First-principles data

zinc-blende boron nitride, B-site C paired with N-site O, charge +1, spin 1/2, about C3v symmetry, nucleus: N with 1 C at 1.44 Å and 3 B at 1.58 to 1.60 Å, 1.44 Å from the atom with the most spin, mean of 3 alike by HSE06 -> isotropic ¹⁴N hyperfine coupling a -5.30 MHz, axial ¹⁴N hyperfine coupling b (A∥ = a + 2b) 1.98 MHz, quadrupole coupling eQVzz/h of ¹⁴N 2.47 MHz, field-gradient asymmetry η 0.16, net spin on the atom (in its Voronoi cell) 0.018 electrons, net s spin on the atom (in its PAW sphere) -0.002 electrons
wurtzite AlN (P63mc), Sb on N's site, charge +3, spin 3/2, about C3v symmetry, nucleus: N with 4 Al at 1.83 to 1.92 Å, 3.17 Å from the atom with the most spin, mean of 6 alike by PBEsol on HSE06 geometries (remark: the ground state is unsure) -> isotropic ¹⁴N hyperfine coupling a 2.67 MHz, axial ¹⁴N hyperfine coupling b (A∥ = a + 2b) 1.53 MHz, net spin on the atom (in its Voronoi cell) 0.088 electrons
gallium nitride, Ga-site Fe paired with Ga-site Li, charge 0, spin 5/2, about C1 symmetry, nucleus: N with 3 Ga at 1.94 to 1.96 Å and 1 Li at 2.30 Å, 3.84 Å from the atom with the most spin by HSE06 (remark: the ground state is unsure; may be spin-contaminated) -> isotropic ¹⁴N hyperfine coupling a 5.40 MHz, axial ¹⁴N hyperfine coupling b (A∥ = a + 2b) 7.24 MHz, quadrupole coupling eQVzz/h of ¹⁴N 4.43 MHz, field-gradient asymmetry η 0.04, net spin on the atom (in its Voronoi cell) 0.781 electrons, net s spin on the atom (in its PAW sphere) 0.020 electrons